Ru(PF3) adsorbed on the Ru(0001) surface precovered with 9.8 × 10^14 O atoms/cm², surface cell area 1.02 nm² by optB88-vdW//rev-vdW-DF2 (remark: the same calculation in rev-vdW-DF2 missed its lab check on clean surfaces; a bond is so stretched that an adsorbate may be little more than its pieces; a ligand is bound by another atom than usual) → ΔE_ads relative to the clean surface (positive = weaker adsorption) 0.89 eV
MoO2(acac)2 adsorbed on Mo(110) precovered with 9.1 H per nm², 1.75 nm² cell, acac: acetylacetonate by optB88-vdW//rev-vdW-DF2 (remark: the same calculation in rev-vdW-DF2 missed its lab check on clean surfaces; an adsorbed state may be short-lived) → ΔE_ads relative to the clean surface (positive = weaker adsorption) 0.36 eV